Computed values

PBEsol predicts that cubic Pb3GeO in Pm-3m (remark: without LO-TO splitting) has an ω_max(Γ) of 138 cm⁻¹.
PBEsol gives WCd6 in Fm-3m (remark: without LO-TO splitting) an ω_max(Γ) of 188 cm⁻¹.
PET-OMAD-S (machine-learned potential) predicts that rhombohedral ZnCd5MgTe7 in R3m (remark: without LO-TO splitting) has an ω_max(Γ) of 261 cm⁻¹.
SevenNet-0 (machine-learned potential) predicts that NbRh2Fe in P4/mmm (remark: without LO-TO splitting) has an ω_max(Γ) of 242 cm⁻¹.